DFT results

We ran GGA-PBEsol on a (11-20)-oriented Si3C surface [P3m1] (10.1 Å thin film) and found that its surface energy σ is 0.63 J/m².
When ZrO2 (monoclinic, P21/c) is measured, the mean surface energy is 1.9 J/m² (surface enthalpy, derived from experimental data). We ran GGA-PBE on a (100)-oriented zirconium(IV) oxide surface [Pca2_1] (7.9 Å thin film) (remark: doubtful: it includes the strain energy of another functional's geometry) and found that its surface energy σ is 1.16 J/m².